First-principles data

formula  case  functional  remark  internuclear distance of the oxygen-silicon bond [angstrom]  length of the O-Zr bond to the adsorbed species [angstrom]  smallest hydrogen–acceptor separation in hydrogen bonds donated to this atom by nitrogen [angstrom]
(0001)-oriented β-Si3N4 with surface concentrations of 6.0 × 10¹⁴ OH/cm² and 6.0 × 10¹⁴ NH/cm²  surface O atom (bonded to Si, and to Zr of the adsorbate; accepting 2 H bonds from N; level with the adsorbate-free surface's top heavy atom) beside reacted Zr(NMe2)4 (turned into C8H25N4Zr (with H from the slab, on O)), coverage 0.67 per nm²  r²SCAN+rVV10  the surface is metastable, as it has a lower form; other products may be lower  1.61  2.16  1.79